α-cristobalite SiO2(101) with a single-silanol density of 4.9 nm⁻², band of the antisymmetric C-H stretch of CH2 bonded to two C (2 modes per cell) at the reacting site after the step O-H* + SiMe3(NC4H8) → O-SiMe2(NC4H8)* + CH4, slab model with a cell area of 1.6 nm² by rev-vdW-DF2 (remark: the product may have lower forms) → d_avg of the bonds involved in the stretching mode 1.100 Å